First-principles data

At the PBEsol level, the (101) face of Ca3Ga2O6 (calcium gallium oxide) in I4/mmm (3.7 Å slab) shows an ionization potential of 5.6 eV.